Calculations on an In atom (bonded to 6 O; 4.00 Å from the defect) at interstitial H (charge -1; as H on metal; nearest metals Zn at 1.8 Å, In at 1.8 Å, In at 2.6 Å, In at 3.2 Å and Ga at 3.3 Å) in a-InGaZnO4 with LAK on r2SCAN geometries (remark: such values missed their lab check, which had only other elements; a learned potential made the glass; usually not the lowest form at this charge; includes a lasting rearrangement of the glass) yield a C_Q (e²qQ/h) of ¹¹⁵In of -192 MHz.